Calculated properties

Compound & Space group & Case & Functional & Density of states within about 0.4 eV of the Fermi level [states/eV per atom] \\
\hline
ordered In0.5Ga1.5NSb & No. 5 & Sn atom occupying a Sb lattice site, 25% Sn-doped & SOGGA11 & 0.236 \\
Cu2La2O5 & No. 55 & Mo atom occupying a La lattice site, 1 in every 8 substituted & DFT-r2SCAN & 0.230 \\